Relaxed structures from a DFT study of Cd in place of Zn at the 180° domain wall on (21-30) in wurtzite ZnO

They can include metastable forms and reference structures, such as a clean host or a free molecule. Learned potentials proposed many of the starting structures, and made any amorphous part.

The defect with the wall at one place (CdO108Zn107), relaxed in r2SCAN+rVV10:
216
Lattice="10.3901 0 0 0 8.5351 0 -0.0003 3.0373 28.6637" pbc="T T T"
O 2.865 0.244 0.384
O 8.059 0.244 0.387
Zn 4.892 0.258 0.397
Zn 10.087 0.259 0.396
O 0.268 2.068 0.747
Zn 2.296 2.051 0.753
O 5.461 2.067 0.75
Zn 7.489 2.051 0.755
O 2.863 5.738 1.457
Zn 4.888 5.743 1.475
O 8.057 5.738 1.46
Zn 10.083 5.745 1.471
O 0.289 7.567 1.787
Zn 2.262 7.559 1.777
O 5.482 7.567 1.792
Zn 7.455 7.559 1.779
O 2.884 2.687 2.496
Zn 4.854 2.689 2.493
O 8.078 2.688 2.498
Zn 10.049 2.69 2.488
O 0.289 4.511 2.845
Zn 2.26 4.513 2.843
Zn 7.452 4.514 2.845
O 5.482 4.511 2.856
O 2.882 8.175 3.543
O 8.076 8.175 3.545
Zn 10.045 8.18 3.546
Zn 4.851 8.179 3.553
O 0.286 1.468 3.893
Zn 2.256 1.464 3.901
O 5.48 1.469 3.904
Zn 7.449 1.464 3.903
O 2.884 5.124 4.604
Zn 4.853 5.125 4.616
O 8.076 5.124 4.608
Zn 10.046 5.128 4.599
O 0.286 6.954 4.942
Zn 2.258 6.953 4.946
Zn 7.452 6.954 4.949
O 5.481 6.954 4.952
Zn 10.05 2.075 5.65
O 2.885 2.075 5.656
Zn 4.856 2.076 5.663
O 8.078 2.076 5.66
O 0.29 3.902 5.989
Zn 2.261 3.902 6.007
O 5.481 3.904 6.017
Zn 7.45 3.903 6.011
O 2.885 7.562 6.706
Zn 4.856 7.563 6.713
O 8.079 7.563 6.709
Zn 10.051 7.564 6.701
O 0.29 0.853 7.049
Zn 2.26 0.853 7.062
O 5.483 0.855 7.069
Zn 7.454 0.855 7.066
Zn 10.048 4.517 7.738
O 2.89 4.512 7.763
Zn 4.86 4.513 7.78
O 8.077 4.514 7.771
O 0.29 6.337 8.097
Zn 2.26 6.338 8.108
O 5.481 6.345 8.12
Zn 7.449 6.343 8.111
O 2.888 1.461 8.819
Zn 4.857 1.466 8.828
O 8.085 1.464 8.824
Zn 10.057 1.467 8.806
O 0.293 3.296 9.127
Zn 2.261 3.289 9.166
O 5.489 3.29 9.183
Zn 7.457 3.289 9.175
O 2.889 6.946 9.867
Zn 10.054 6.935 9.858
Zn 4.859 6.954 9.884
O 8.082 6.954 9.871
O 0.296 8.755 10.186
Zn 2.265 8.772 10.228
O 5.489 8.78 10.234
Zn 7.458 8.779 10.233
O 2.911 3.91 10.915
O 8.086 3.91 10.939
Zn 10.059 3.93 10.879
Zn 4.88 3.908 10.952
O 0.271 5.738 11.272
Zn 2.301 5.722 11.26
O 5.462 5.734 11.276
Zn 7.487 5.734 11.263
Zn 10.087 9.387 11.921
O 2.888 9.378 11.967
Zn 4.91 9.413 11.984
O 8.061 9.404 11.98
O 0.338 2.644 12.157
Zn 2.343 2.665 12.304
Zn 7.503 2.683 12.34
O 5.483 2.691 12.357
O 2.331 6.335 13.127
Zn 0.304 6.401 13.12
Zn 5.486 6.358 13.137
O 7.51 6.361 13.121
Zn 2.893 8.15 13.497
O 4.92 8.165 13.501
Zn 8.101 8.162 13.504
O 10.13 8.215 13.489
Cd 0.166 3.273 14.201
O 2.44 3.271 14.161
Zn 5.506 3.295 14.224
O 7.581 3.294 14.217
Zn 2.944 5.11 14.518
O 4.928 5.126 14.544
Zn 8.067 5.167 14.55
O 10.029 5.316 14.577
O 2.304 8.77 15.25
Zn 0.331 8.726 15.277
O 7.484 8.749 15.255
Zn 5.516 8.764 15.252
Zn 2.944 2.063 15.593
O 4.927 2.067 15.617
Zn 8.061 2.041 15.652
O 10.019 1.938 15.776
Zn 0.344 5.741 16.346
O 2.313 5.716 16.291
Zn 5.512 5.733 16.323
O 7.478 5.73 16.335
Zn 2.922 7.549 16.665
O 10.093 7.549 16.714
O 4.891 7.56 16.673
Zn 8.127 7.551 16.678
Zn 0.34 2.657 17.439
O 2.31 2.665 17.361
Zn 5.51 2.68 17.392
O 7.476 2.681 17.407
Zn 2.92 4.501 17.711
O 4.89 4.51 17.724
Zn 8.125 4.505 17.722
O 10.1 4.496 17.726
O 2.302 8.16 18.425
Zn 5.524 8.165 18.43
O 7.495 8.168 18.434
Zn 0.33 8.171 18.457
Zn 2.925 9.987 18.782
O 4.894 9.989 18.792
Zn 8.123 9.993 18.799
O 10.092 9.985 18.842
Zn 0.329 5.115 19.489
O 2.301 5.113 19.473
Zn 5.529 5.117 19.48
O 7.501 5.117 19.485
Zn 2.93 6.94 19.832
O 4.901 6.944 19.836
Zn 8.123 6.946 19.837
O 10.094 6.938 19.852
O 2.309 10.602 20.544
Zn 5.526 10.603 20.547
Zn 0.338 10.606 20.583
O 7.496 10.604 20.557
Zn 2.933 3.898 20.882
O 4.903 3.899 20.887
Zn 8.125 3.898 20.89
O 10.097 3.901 20.899
Zn 0.335 7.554 21.604
O 2.307 7.554 21.591
Zn 5.53 7.555 21.594
O 7.5 7.556 21.597
Zn 2.934 9.38 21.949
O 4.904 9.382 21.953
Zn 8.127 9.381 21.956
O 10.098 9.377 21.972
O 2.309 4.508 22.643
Zn 5.532 4.508 22.645
O 7.502 4.509 22.649
Zn 0.338 4.511 22.654
Zn 2.936 6.335 22.998
O 4.906 6.335 23
Zn 8.129 6.335 23.001
O 10.1 6.335 23.009
Zn 0.339 9.994 23.725
O 2.311 9.992 23.709
Zn 5.532 9.993 23.712
O 7.504 9.993 23.715
Zn 2.939 3.287 24.044
Zn 8.133 3.287 24.048
O 4.908 3.289 24.051
O 10.103 3.289 24.056
Zn 0.341 6.948 24.762
O 2.312 6.943 24.756
Zn 5.536 6.947 24.756
O 7.506 6.943 24.76
Zn 2.941 8.767 25.108
O 4.91 8.771 25.115
Zn 8.135 8.767 25.112
O 10.104 8.77 25.123
Zn 0.338 3.899 25.817
O 2.309 3.9 25.803
Zn 5.532 3.898 25.813
O 7.503 3.901 25.806
Zn 2.937 5.723 26.166
O 4.908 5.724 26.162
Zn 8.132 5.723 26.168
O 10.102 5.724 26.164
Zn 0.337 9.39 26.886
O 2.309 9.381 26.868
Zn 5.53 9.388 26.881
O 7.502 9.381 26.871
Zn 2.904 11.204 27.184
O 4.929 11.21 27.2
Zn 8.097 11.204 27.186
O 10.123 11.21 27.201
O 2.33 6.345 27.908
O 7.523 6.344 27.911
Zn 0.302 6.362 27.905
Zn 5.496 6.36 27.905
Zn 2.901 8.154 28.262
O 4.928 8.168 28.274
Zn 8.092 8.153 28.263
O 10.12 8.167 28.272

The defect with the wall at one place (CdO108Zn107), relaxed in r2SCAN+rVV10:
216
Lattice="10.3901 0 0 0 8.5351 0 -0.0003 3.0373 28.6637" pbc="T T T"
O 2.865 0.244 0.386
O 8.059 0.244 0.387
Zn 4.892 0.258 0.398
Zn 10.087 0.259 0.397
O 0.268 2.067 0.749
Zn 2.295 2.051 0.755
O 5.461 2.068 0.751
Zn 7.488 2.051 0.756
O 2.863 5.739 1.456
Zn 4.887 5.744 1.473
O 8.056 5.739 1.458
Zn 10.082 5.746 1.469
O 0.288 7.567 1.789
Zn 2.261 7.559 1.779
O 5.481 7.567 1.793
Zn 7.454 7.559 1.779
O 2.883 2.687 2.498
Zn 4.853 2.689 2.494
O 8.077 2.688 2.499
Zn 10.048 2.689 2.489
O 0.287 4.512 2.845
Zn 2.258 4.514 2.841
Zn 7.451 4.514 2.842
O 5.48 4.512 2.855
O 2.88 8.175 3.546
O 8.074 8.176 3.546
Zn 10.043 8.179 3.548
Zn 4.848 8.18 3.553
O 0.283 1.467 3.895
Zn 2.253 1.464 3.902
O 5.478 1.469 3.905
Zn 7.447 1.464 3.903
O 2.881 5.126 4.602
Zn 4.85 5.127 4.612
O 8.074 5.126 4.604
Zn 10.043 5.13 4.597
O 0.283 6.955 4.946
Zn 7.449 6.955 4.949
Zn 2.256 6.954 4.95
O 5.478 6.956 4.955
O 2.882 2.074 5.659
Zn 4.853 2.076 5.664
O 8.075 2.076 5.661
Zn 10.047 2.074 5.652
O 0.287 3.902 5.985
Zn 2.257 3.903 6.003
O 5.478 3.904 6.012
Zn 7.447 3.904 6.004
O 2.881 7.563 6.712
Zn 4.852 7.566 6.715
O 8.076 7.564 6.71
Zn 10.048 7.565 6.705
O 0.286 0.855 7.055
Zn 2.257 0.855 7.066
O 5.48 0.857 7.071
Zn 7.452 0.856 7.068
Zn 10.042 4.518 7.731
O 2.886 4.515 7.758
Zn 4.855 4.515 7.772
O 8.072 4.517 7.763
O 0.286 6.336 8.102
Zn 2.258 6.339 8.116
O 5.476 6.346 8.123
Zn 7.446 6.345 8.113
O 2.884 1.464 8.827
Zn 4.855 1.467 8.832
O 8.082 1.465 8.829
Zn 10.056 1.466 8.816
O 0.29 3.301 9.121
Zn 2.258 3.297 9.162
O 5.484 3.295 9.177
Zn 7.452 3.293 9.165
O 2.877 6.942 9.879
Zn 10.047 6.935 9.856
Zn 4.846 6.958 9.88
O 8.076 6.95 9.872
O 0.288 8.753 10.194
Zn 2.256 8.77 10.225
O 5.483 8.781 10.238
Zn 7.451 8.776 10.228
O 2.903 3.92 10.909
Zn 4.87 3.908 10.941
O 8.082 3.913 10.926
Zn 10.053 3.928 10.869
O 0.28 5.742 11.296
Zn 2.258 5.731 11.304
O 5.475 5.739 11.288
Zn 7.443 5.735 11.28
O 2.903 9.366 11.984
Zn 4.871 9.401 12.006
O 8.081 9.392 11.995
Zn 10.054 9.368 11.951
O 0.335 2.635 12.136
Zn 2.337 2.668 12.285
O 5.481 2.689 12.339
Zn 7.499 2.687 12.318
O 2.866 6.348 13.05
Zn 4.896 6.37 13.037
O 8.022 6.368 13.023
Zn 10.052 6.424 13.015
O 0.27 8.219 13.402
Zn 2.3 8.166 13.396
O 5.446 8.184 13.412
Zn 7.471 8.182 13.396
O 2.437 3.266 14.146
Cd 0.163 3.276 14.176
Zn 5.511 3.298 14.204
O 7.585 3.291 14.198
Zn 2.921 5.086 14.555
O 4.962 5.118 14.552
Zn 8.039 5.155 14.568
O 10.054 5.299 14.602
Zn 0.303 8.723 15.301
O 2.33 8.769 15.266
Zn 5.477 8.77 15.285
O 7.499 8.752 15.271
Zn 8.064 2.038 15.638
Zn 2.942 2.057 15.582
O 4.926 2.075 15.606
O 10.024 1.942 15.763
O 2.318 5.712 16.301
Zn 5.513 5.731 16.32
O 7.48 5.731 16.336
Zn 0.348 5.738 16.352
Zn 2.92 7.549 16.665
O 10.095 7.545 16.722
O 4.89 7.555 16.679
Zn 8.128 7.554 16.673
Zn 0.344 2.658 17.429
O 2.314 2.666 17.354
Zn 5.515 2.684 17.384
O 7.481 2.683 17.396
Zn 2.927 4.495 17.723
O 4.895 4.51 17.728
Zn 8.132 4.503 17.724
O 10.105 4.492 17.733
O 2.305 8.157 18.43
Zn 5.531 8.165 18.436
O 7.499 8.167 18.435
Zn 0.334 8.171 18.466
Zn 2.928 9.987 18.776
O 4.898 9.991 18.783
Zn 8.126 9.994 18.789
O 10.095 9.988 18.836
Zn 0.332 5.114 19.494
O 2.304 5.112 19.478
Zn 5.535 5.117 19.482
O 7.506 5.117 19.484
Zn 2.934 6.939 19.836
O 4.905 6.943 19.838
Zn 8.127 6.946 19.838
O 10.098 6.937 19.855
O 2.312 10.602 20.538
Zn 5.529 10.602 20.542
O 7.499 10.603 20.55
Zn 0.341 10.606 20.579
Zn 2.937 3.896 20.886
O 4.907 3.897 20.888
Zn 8.128 3.896 20.89
O 10.099 3.898 20.902
Zn 0.338 7.554 21.607
O 2.31 7.553 21.594
Zn 5.532 7.555 21.596
O 7.503 7.555 21.598
Zn 2.937 9.381 21.946
O 4.907 9.383 21.949
Zn 8.129 9.382 21.951
O 10.101 9.377 21.969
O 2.311 4.507 22.644
Zn 5.534 4.507 22.646
O 7.505 4.508 22.649
Zn 0.34 4.51 22.657
Zn 2.938 6.334 23
O 4.908 6.334 23.001
Zn 8.131 6.334 23.002
O 10.102 6.334 23.011
Zn 0.341 9.993 23.723
O 2.312 9.992 23.706
Zn 5.534 9.993 23.709
O 7.505 9.993 23.711
Zn 2.941 3.286 24.046
Zn 8.135 3.286 24.048
O 4.909 3.288 24.051
O 10.104 3.288 24.057
Zn 0.342 6.948 24.764
O 2.313 6.942 24.758
Zn 5.537 6.947 24.757
O 7.506 6.943 24.76
Zn 2.942 8.767 25.107
O 4.911 8.771 25.113
Zn 8.136 8.767 25.109
O 10.105 8.77 25.121
Zn 0.339 3.899 25.818
O 2.31 3.9 25.804
Zn 5.533 3.898 25.814
O 7.504 3.9 25.806
Zn 2.938 5.722 26.168
O 4.908 5.724 26.162
Zn 8.132 5.722 26.169
O 10.102 5.723 26.165
Zn 0.337 9.39 26.884
O 2.309 9.381 26.867
Zn 5.53 9.389 26.88
O 7.502 9.381 26.869
Zn 2.904 11.204 27.185
O 4.929 11.21 27.201
Zn 8.098 11.204 27.186
O 10.123 11.209 27.202
O 2.33 6.344 27.91
O 7.523 6.344 27.911
Zn 0.302 6.362 27.906
Zn 5.496 6.36 27.905
Zn 2.9 8.154 28.26
O 4.927 8.168 28.273
Zn 8.092 8.154 28.261
O 10.12 8.167 28.271

The defect with the wall at one place (CdO108Zn107), relaxed in r2SCAN+rVV10:
216
Lattice="10.3901 0 0 0 8.5351 0 -0.0003 3.0373 28.6637" pbc="T T T"
O 2.867 0.244 0.39
O 8.06 0.244 0.391
Zn 4.895 0.258 0.401
Zn 10.088 0.259 0.401
O 0.269 2.068 0.75
Zn 2.297 2.051 0.756
O 5.463 2.068 0.752
Zn 7.49 2.051 0.757
O 2.865 5.739 1.459
Zn 4.89 5.744 1.476
O 8.058 5.738 1.461
Zn 10.083 5.746 1.473
O 0.289 7.567 1.793
Zn 2.262 7.559 1.782
O 5.484 7.567 1.796
Zn 7.456 7.559 1.783
O 2.885 2.689 2.499
Zn 4.855 2.69 2.494
O 8.079 2.688 2.5
Zn 10.049 2.691 2.49
O 0.289 4.512 2.849
Zn 2.26 4.515 2.845
Zn 7.453 4.514 2.847
O 5.482 4.513 2.857
O 2.881 8.176 3.548
Zn 4.85 8.18 3.556
O 8.075 8.175 3.55
Zn 10.045 8.18 3.551
O 0.285 1.469 3.896
Zn 2.255 1.465 3.903
O 5.479 1.47 3.904
Zn 7.449 1.465 3.905
O 2.883 5.128 4.606
Zn 4.851 5.129 4.614
O 8.075 5.126 4.61
Zn 10.044 5.131 4.601
O 0.285 6.956 4.95
Zn 2.257 6.955 4.953
O 5.48 6.957 4.958
Zn 7.451 6.955 4.956
O 2.884 2.078 5.659
Zn 4.854 2.079 5.662
O 8.076 2.078 5.662
Zn 10.048 2.077 5.653
O 0.287 3.904 5.991
Zn 2.258 3.906 6.008
O 5.479 3.906 6.014
Zn 7.449 3.905 6.013
O 2.883 7.566 6.713
Zn 4.854 7.566 6.718
O 8.077 7.563 6.718
Zn 10.049 7.566 6.709
O 0.287 0.857 7.053
Zn 2.258 0.859 7.065
O 5.481 0.859 7.068
Zn 7.452 0.857 7.068
Zn 10.043 4.521 7.737
O 2.887 4.519 7.762
Zn 4.856 4.518 7.772
O 8.073 4.516 7.773
O 0.287 6.339 8.106
Zn 2.26 6.344 8.119
O 5.478 6.347 8.126
Zn 7.448 6.344 8.124
O 2.882 1.473 8.824
Zn 4.853 1.471 8.826
O 8.082 1.466 8.827
Zn 10.055 1.469 8.811
O 0.286 3.302 9.13
Zn 2.255 3.303 9.169
O 5.486 3.296 9.175
Zn 7.456 3.292 9.18
O 8.077 6.946 9.887
Zn 10.049 6.938 9.864
O 2.882 6.952 9.879
Zn 4.853 6.956 9.887
O 0.287 8.759 10.192
Zn 2.255 8.781 10.222
O 5.484 8.785 10.227
Zn 7.452 8.777 10.225
O 2.902 3.93 10.913
Zn 4.869 3.922 10.929
Zn 10.04 3.927 10.876
O 8.069 3.895 10.95
O 0.276 5.741 11.297
Zn 2.249 5.74 11.291
O 5.487 5.744 11.296
Zn 7.455 5.729 11.297
Zn 10.042 9.376 11.943
O 2.903 9.381 11.979
Zn 4.871 9.387 11.994
O 8.07 9.39 11.992
O 0.361 2.637 12.145
Zn 2.317 2.683 12.304
O 5.452 2.693 12.35
Zn 7.432 2.678 12.365
O 2.896 6.364 13.041
O 8.07 6.33 13.069
Zn 4.867 6.36 13.061
Zn 10.043 6.401 13.051
O 0.256 8.224 13.387
Zn 2.282 8.182 13.376
O 5.463 8.179 13.395
Zn 7.487 8.165 13.389
O 2.798 3.308 14.104
Zn 4.871 3.317 14.103
O 7.943 3.267 14.145
Cd 10.215 3.292 14.109
O 5.416 5.134 14.474
Zn 7.458 5.106 14.463
Zn 2.348 5.171 14.474
O 0.332 5.321 14.499
Zn 0.289 8.719 15.286
O 7.505 8.742 15.262
O 2.319 8.764 15.254
Zn 5.482 8.786 15.261
Zn 2.877 2.044 15.623
O 4.899 2.064 15.614
Zn 8.05 2.02 15.653
O 10.055 1.939 15.77
Zn 5.482 5.736 16.346
O 7.507 5.716 16.328
Zn 0.346 5.743 16.398
O 2.373 5.729 16.355
Zn 8.12 7.533 16.66
O 10.09 7.541 16.714
Zn 2.935 7.565 16.666
O 4.905 7.568 16.667
Zn 0.336 2.656 17.437
O 2.306 2.672 17.378
Zn 5.517 2.675 17.365
O 7.483 2.672 17.399
Zn 2.943 4.493 17.739
O 4.911 4.502 17.735
Zn 8.125 4.498 17.713
O 10.102 4.492 17.739
O 2.308 8.166 18.432
Zn 5.539 8.169 18.432
O 7.506 8.159 18.429
Zn 0.337 8.172 18.458
Zn 2.937 9.988 18.793
O 4.905 9.993 18.784
Zn 8.127 9.984 18.794
O 10.095 9.983 18.844
Zn 0.338 5.111 19.502
O 2.309 5.111 19.494
Zn 5.545 5.115 19.491
O 7.514 5.11 19.484
Zn 2.937 6.941 19.833
O 4.909 6.942 19.832
Zn 8.133 6.941 19.833
O 10.104 6.936 19.851
Zn 5.534 10.601 20.543
Zn 0.345 10.601 20.584
O 2.316 10.602 20.551
O 7.503 10.599 20.553
Zn 2.942 3.896 20.898
O 4.912 3.896 20.893
Zn 8.133 3.891 20.891
O 10.104 3.895 20.907
Zn 0.343 7.551 21.605
O 2.315 7.552 21.595
Zn 5.536 7.553 21.592
O 7.507 7.551 21.594
Zn 2.942 9.377 21.954
O 4.912 9.38 21.951
Zn 8.133 9.377 21.954
O 10.104 9.373 21.974
Zn 0.344 4.508 22.661
O 2.314 4.506 22.654
Zn 5.539 4.505 22.651
O 7.509 4.505 22.651
Zn 2.942 6.334 23.001
O 4.913 6.334 23
Zn 8.135 6.332 23
O 10.106 6.332 23.01
Zn 0.344 9.991 23.727
O 2.316 9.99 23.712
Zn 5.538 9.991 23.711
O 7.509 9.99 23.714
Zn 2.944 3.283 24.052
O 4.913 3.286 24.055
Zn 8.138 3.283 24.05
O 10.107 3.285 24.061
Zn 0.346 6.946 24.764
O 2.316 6.942 24.76
Zn 5.541 6.946 24.757
O 7.51 6.941 24.76
Zn 2.946 8.765 25.112
O 4.914 8.77 25.116
Zn 8.139 8.765 25.112
O 10.108 8.768 25.125
Zn 0.342 3.897 25.822
O 2.313 3.899 25.809
Zn 5.537 3.897 25.817
O 7.507 3.898 25.808
Zn 2.941 5.721 26.17
O 4.911 5.723 26.163
Zn 8.135 5.721 26.17
O 10.105 5.722 26.167
Zn 0.339 9.388 26.888
O 2.312 9.38 26.871
Zn 5.533 9.388 26.882
O 7.505 9.38 26.872
Zn 2.907 11.203 27.189
O 4.932 11.209 27.204
Zn 8.1 11.203 27.189
O 10.126 11.208 27.206
O 2.332 6.344 27.911
O 7.526 6.343 27.912
Zn 0.304 6.361 27.907
Zn 5.498 6.36 27.906
Zn 2.902 8.153 28.264
O 4.93 8.167 28.275
Zn 8.094 8.153 28.265
O 10.122 8.166 28.275

The defect with the wall at one place (CdO108Zn107), relaxed in r2SCAN+rVV10:
216
Lattice="10.3901 0 0 0 8.5351 0 -0.0003 3.0373 28.6637" pbc="T T T"
O 2.867 0.244 0.39
O 8.06 0.243 0.387
Zn 4.894 0.259 0.402
Zn 10.088 0.259 0.399
Zn 2.296 2.05 0.758
Zn 7.49 2.049 0.756
O 0.268 2.068 0.75
O 5.463 2.069 0.754
O 2.863 5.738 1.462
Zn 4.888 5.744 1.479
O 8.056 5.737 1.46
Zn 10.082 5.745 1.474
O 0.287 7.567 1.791
Zn 2.26 7.558 1.781
O 5.482 7.568 1.796
Zn 7.454 7.558 1.78
O 2.882 2.687 2.501
Zn 4.852 2.689 2.496
O 8.076 2.687 2.5
Zn 10.046 2.689 2.491
O 0.285 4.511 2.85
Zn 2.256 4.513 2.847
Zn 7.45 4.513 2.845
O 5.479 4.512 2.859
O 2.877 8.175 3.548
O 8.071 8.175 3.547
Zn 10.041 8.18 3.549
Zn 4.846 8.179 3.556
O 0.28 1.468 3.898
Zn 2.25 1.464 3.905
O 5.475 1.469 3.906
Zn 7.444 1.463 3.904
O 2.877 5.125 4.609
Zn 4.845 5.127 4.616
O 8.07 5.124 4.608
Zn 10.039 5.128 4.603
O 0.279 6.954 4.947
Zn 2.251 6.954 4.952
O 5.474 6.955 4.956
Zn 7.445 6.954 4.951
O 2.876 2.075 5.662
Zn 4.847 2.076 5.664
O 8.07 2.076 5.661
Zn 10.041 2.075 5.654
O 0.28 3.902 5.994
Zn 2.251 3.903 6.011
O 5.472 3.903 6.016
Zn 7.442 3.903 6.009
O 2.875 7.564 6.712
Zn 4.845 7.565 6.716
O 8.069 7.563 6.712
Zn 10.041 7.565 6.705
O 0.279 0.854 7.055
Zn 2.25 0.856 7.069
O 5.472 0.857 7.071
Zn 7.443 0.855 7.066
Zn 10.036 4.517 7.742
O 2.876 4.514 7.768
Zn 4.845 4.513 7.774
O 8.065 4.515 7.768
O 0.278 6.338 8.102
Zn 2.25 6.341 8.116
O 5.469 6.343 8.121
Zn 7.439 6.343 8.115
O 2.873 1.468 8.828
Zn 4.843 1.468 8.83
O 8.07 1.465 8.825
Zn 10.044 1.466 8.813
O 0.275 3.298 9.136
Zn 2.245 3.297 9.176
O 5.473 3.295 9.181
Zn 7.444 3.292 9.173
O 8.066 6.948 9.876
Zn 10.037 6.94 9.857
O 2.871 6.95 9.875
Zn 4.841 6.953 9.88
O 0.276 8.759 10.198
Zn 2.246 8.778 10.232
O 5.471 8.78 10.233
Zn 7.441 8.776 10.226
O 2.879 3.92 10.927
Zn 4.845 3.916 10.935
O 8.061 3.899 10.941
Zn 10.035 3.917 10.888
O 0.263 5.74 11.285
Zn 2.236 5.738 11.286
O 5.474 5.741 11.29
Zn 7.443 5.732 11.283
Zn 10.032 9.38 11.945
O 2.88 9.372 11.991
Zn 4.844 9.38 11.993
O 8.06 9.39 11.989
O 0.335 2.644 12.184
Zn 2.289 2.676 12.326
Zn 7.392 2.671 12.321
O 5.422 2.686 12.351
O 8.064 6.341 13.049
O 2.878 6.36 13.034
Zn 4.844 6.358 13.047
Zn 10.038 6.389 13.037
O 0.266 8.217 13.397
Zn 2.238 8.177 13.414
O 5.487 8.176 13.407
Zn 7.457 8.175 13.414
O 2.839 3.289 14.124
Zn 4.836 3.297 14.135
O 7.883 3.282 14.116
Cd 10.061 3.292 14.14
Zn 7.416 5.137 14.43
O 5.389 5.138 14.465
Zn 2.333 5.151 14.455
O 0.324 5.301 14.479
Zn 10.088 8.742 15.183
O 2.87 8.763 15.16
Zn 4.891 8.787 15.155
O 8.051 8.775 15.17
Zn 7.428 2.03 15.532
O 5.398 2.075 15.55
Zn 2.338 2.044 15.556
O 0.329 1.95 15.668
O 2.37 5.723 16.338
Zn 5.476 5.737 16.333
O 7.507 5.712 16.304
Zn 0.343 5.754 16.372
Zn 2.914 7.542 16.696
Zn 8.079 7.516 16.688
O 10.1 7.535 16.723
O 4.942 7.558 16.686
O 2.377 2.682 17.415
Zn 5.487 2.683 17.417
O 7.516 2.669 17.385
Zn 0.352 2.671 17.471
Zn 2.955 4.506 17.735
O 4.925 4.514 17.74
Zn 8.133 4.49 17.69
O 10.112 4.495 17.724
Zn 0.343 8.176 18.443
O 2.316 8.167 18.439
Zn 5.545 8.167 18.434
O 7.513 8.164 18.435
Zn 2.952 9.986 18.806
O 4.921 9.986 18.808
Zn 8.135 9.994 18.778
O 10.105 9.987 18.837
Zn 0.346 5.12 19.491
O 2.317 5.12 19.493
Zn 5.562 5.125 19.495
O 7.531 5.114 19.468
Zn 2.948 6.943 19.844
O 4.919 6.946 19.843
Zn 8.148 6.941 19.836
O 10.117 6.944 19.85
O 7.52 10.601 20.548
Zn 0.354 10.604 20.584
O 2.324 10.603 20.562
Zn 5.552 10.606 20.562
Zn 2.951 3.899 20.892
O 4.923 3.901 20.891
Zn 8.145 3.897 20.881
O 10.116 3.9 20.897
Zn 0.352 7.554 21.605
O 2.324 7.557 21.602
Zn 5.547 7.557 21.599
O 7.518 7.553 21.594
Zn 2.952 9.381 21.963
O 4.922 9.383 21.961
Zn 8.143 9.38 21.952
O 10.113 9.377 21.973
O 7.518 4.507 22.642
Zn 0.353 4.51 22.654
O 2.324 4.508 22.652
Zn 5.547 4.509 22.652
Zn 2.95 6.334 23.005
O 4.921 6.335 23.005
Zn 8.144 6.333 23
O 10.114 6.334 23.009
Zn 0.351 9.993 23.727
O 2.322 9.993 23.72
Zn 5.547 9.994 23.72
O 7.518 9.992 23.712
Zn 8.145 3.287 24.045
Zn 2.951 3.287 24.052
O 4.921 3.289 24.055
O 10.115 3.289 24.056
Zn 0.351 6.947 24.763
O 2.322 6.943 24.763
Zn 5.547 6.947 24.761
O 7.517 6.942 24.759
Zn 2.951 8.766 25.116
O 4.92 8.771 25.121
Zn 8.145 8.766 25.111
O 10.113 8.769 25.125
Zn 0.346 3.899 25.819
O 2.317 3.9 25.809
Zn 5.541 3.899 25.819
O 7.513 3.9 25.804
Zn 2.945 5.722 26.172
O 4.915 5.724 26.165
Zn 8.139 5.722 26.169
O 10.109 5.724 26.166
Zn 0.342 9.389 26.888
O 2.315 9.38 26.874
Zn 5.537 9.389 26.887
O 7.509 9.38 26.87
Zn 2.909 11.204 27.189
O 4.935 11.211 27.205
Zn 8.104 11.203 27.185
O 10.128 11.21 27.203
O 2.334 6.344 27.914
O 7.528 6.342 27.911
Zn 0.306 6.362 27.908
Zn 5.5 6.362 27.909
Zn 2.903 8.153 28.267
O 4.931 8.168 28.278
Zn 8.096 8.152 28.264
O 10.123 8.167 28.275
